compound  space group  case  theory  result
MoWPt2Pd2  Pmm2, #25  superlattice period 2 + 2  r2SCAN  average nearest-neighbor distance around W (CN = 12) 2.766 Å
MoWIr2Co4  Cm  2 + 2 superlattice  r2SCAN  average nearest-neighbor distance around W (CN = 12) 2.624 Å; average nearest-neighbor distance around Mo (CN = 12) 2.625 Å
RuWCo2  Pmm2, #25  superlattice period 1 + 1  PBEsol  average nearest-neighbor distance around W (CN = 12) 2.596 Å